Simulation summary

Sr₂Pt₄BiSb₃ (space group P4̄m2, no. 115) by r2SCAN => reflectance dip wavelength 450 nm, R_min at the reflectivity dip 32 %